When interstitial O near the SiO2/4H-SiC interfaces on both polar faces (interface 1 of SiO2 on Si-face 4H-SiC (0001), 7.2 Å into the 4H-SiC, coordinated by 1 C and 2 Si in charge state +2 and by 4 Si in charge state -2) is calculated with HSE (remark: one site in one model), the M_tot (spin) for charge state 0 is 0.00 μ_B, the closest-neighbor bond length of the O atom, to C, charge state 0 is 1.385 angstrom and the intrinsic atomic orbital (IAO) partial charge of O in charge state 0 is -0.68 e.